formula & system & functional & remark & shortest interfacial Mo–Si bond, adsorbate Mo to surface Si [Å] & minimum Mo(ads)-Mo(surf) bond distance [Å] & length of the Mo–I bond in the adsorbed state [Å] \\
\hline
MoI adsorbed on Si-terminated Mo3Si(110) precovered with 11.8 Si per nm² & 1.35 nm² cell & rev-vdW-DF2 & the surface itself rearranges & 2.50 & 2.87 & 2.72 \\